ZrWN2 (P-3m1) by DFT (PBEsol) → atomic volume 10.9 Å³/atom